Simulation summary

SiC (space group R-3m) was studied in r2SCAN+rVV10 with independent particles and HSE06's gap, at long wavelengths, where its long-wavelength birefringence in the independent-particle approximation equals 0.270 and its n(0) (IPA) equals 2.64. Measurements on SiC (hexagonal, P63mc) find a refractive index of 2.62 (single crystal, at 691.1 nm, 298 K). Measurements on SiC (moissanite, P63mc) find a size of the birefringence of 0.043 (synthetic).